Calculated properties

compound	space group	case	functional	remark	result
Nd4TeSe5	P21/m	-	r²SCAN+rVV10	-	G 37 GPa; E 93 GPa
InSi2N3	Cmc21	-	r2SCAN	-	bulk modulus K 201 GPa
TlAsTeO6	P-31c	-	r2SCAN	-	calculated density 5.99 g/cc; formation energy with respect to competing phases -13 meV per atom; cohesive energy 3.84 eV per atom
HfThPb2S6	P21/c, monoclinic	-	r²SCANh	-	formation energy per atom -1.47 eV per atom
Sn5O6	P21/c	ion: O, by: vacancy, directions: 1	r²SCAN+rVV10 (on a learned potential's structures, which DFT didn't relax again where its forces were small, with any size correction from that potential's own relaxations)	-	activation energy for oxygen migration by the vacancy mechanism along the most favourable path 0.75 eV
CsY4Ge5	Cmcm	-	PBEsol	-	atomic volume 27.0 Å³ per atom
VAgB2O6	Cmc21, orthorhombic	-	r2SCAN	-	calculated density 3.64 g/cc; formation energy with respect to competing phases 62 meV per atom; cohesive energy 5.84 eV per atom
VSeS(01-12)	R3m, rhombohedral	-	r2SCAN	-	γ_surf 0.22 J/m²
CoFe5HfSc2	P-3m1, trigonal	-	r2SCAN	-	bulk modulus K 134 GPa
Sc2FeGe2	C2/m	-	r2SCAN	-	bulk modulus K 102 GPa
SnSc2O2	I4/mmm, tetragonal	-	r²SCAN+rVV10	-	contribution of {001} to the surface area of the equilibrium crystal shape (ECS) 0.0 %
Ta3Sb5O16	P-1, triclinic	-	r2SCAN	-	calculated density 7.21 g/cc; cohesive energy 5.57 eV per atom
NiAcC2(112)	P4/nmm, tetragonal	no spin	r2SCAN	-	γ_surf 0.64 J/m²
InSc2O	Cmcm, orthorhombic	-	r²SCAN+rVV10	-	atomic volume 17.3 Å³ per atom
BeMgF4	Cmcm, orthorhombic	-	PBEsol	-	bulk modulus K 55 GPa
ordered ZnSn0.5Ge0.5N2	Pna21, orthorhombic	-	r²SCAN+rVV10	-	atomic volume 12.3 Å³ per atom
SnSb3S3Br5	P1	-	HSE06	-	calculated minimum direct band gap 2.22 eV; calculated fundamental gap including spin–orbit effects 1.93 eV
MoN2	Fd-3m	(111) surface	r²SCAN+rVV10	-	γ_surf 1.09 J/m²
PrRh4Hg2B2	P6/mmm	-	r2SCAN	-	calculated density 11.02 g/cc; formation energy with respect to competing phases -7 meV per atom; density of states at the Fermi level 0.32 per eV per atom
Sr7GdAg8SiO32As7	Cm, monoclinic	-	r2SCAN	-	formation energy per atom -1.92 eV per atom
InGaTeSe	P-6m2	-	the study of doping limits (r²SCAN+rVV10, against HSE06's band edges)	-	p-type dopability limit above the valence band edge -0.70 eV
monazite-type LaAsO4	P21/c	-	r2SCAN	-	bulk modulus K 106 GPa
Ga2InNi3	P6/mmm, hexagonal	-	r2SCAN	-	G 70 GPa; E 178 GPa
ZrPdAgAu	Pmn21	(010) surface	r2SCAN	on (010), with the saddle 0.07 eV below the gas	r²SCAN barrier height Eb for dissociative chemisorption of gaseous H2 0 eV